Formula & Space group & Functional & Remark & Heat of formation [eV/atom] \\
\hline
Al$_{7}$As$_{3}$Sb$_{4}$ & R3m & PBEsol & - & -0.22 \\
Sr$_{2}$ScNbO$_{6}$ & Fm$\bar{3}$m & LDA & doubtful: it includes the strain energy of another functional's geometry & -3.63 \\
ScBrI$_{2}$ & C2/m & LDA & - & -1.79 \\
Na2RbPS4 & I-42m & r²SCAN & - & -1.12 \\
MgSbAs & Pna2$_{1}$ & LDA & doubtful: it includes the strain energy of another functional's geometry & -0.16 \\
Sc2TiRh3 & P4/mmm & r²SCAN & - & -0.99 \\
Ta$_{3}$WO$_{6}$ & R3 & HSE06 & - & -1.89 \\
Zr$_{2}$TaIn & P4/mmm & PBEsol & - & -0.16 \\
Ta$_{7}$NbPt$_{2}$ & Amm2 & r²SCAN & - & -0.24 \\
GeSi4C & Imm2 & SCAN & doubtful: it includes the strain energy of another functional's geometry & 0.30 \\
Ga2BiSbS4 & P2 & PET-OMat-S (machine-learned potential) & - & -0.36 \\
TiInSi & Cmcm & PBEsol & - & -0.32 \\
InAl$_{4}$BP$_{6}$ & P3m1 & SevenNet-0 (machine-learned potential) & - & -0.37 \\
BaAs$_{3}$ & C2/m & PBEsol & - & -0.64 \\
Ru2W2CN & I-4m2 & PBEsol & - & 0.16 \\
K$_{2}$CaGeO$_{4}$ & I$\bar{4}$ & BEEF-vdW & - & -2.14 \\
TiAg$_{2}$Sb & P4/mmm & MS-B86bl & - & -0.15 \\
BaCaGe$_{4}$Se$_{10}$ & P1 & PBEsol & - & -0.63 \\
PtLiAgSb & F$\bar{4}$3m & RPA@r²SCAN & - & -0.37 \\
TiNi2Si2 & I4/mmm & OFR2 & - & -0.63 \\
Ga$_{6}$P$_{2}$As$_{3}$Sb & P3m1 & PET-MAD-S 1.6 (machine-learned potential) & - & -0.39 \\
Nb$_{2}$Co$_{3}$Pd & C2 & PET-OMat-S (machine-learned potential) & - & -0.05 \\
CdZn$_{3}$SeS$_{2}$Te & Cm & PET-OMAD-S (machine-learned potential) & - & -0.57 \\
ScAsTe & P4/nmm & r²SCAN & - & -1.10 \\